Calculated properties

Task: estimate the PET-OMat-S (machine-learned potential) result for Sb replacing Al in purple plague (AuAl₂) (substitution level 1/16).
Answer: energy of substitution 0.93 eV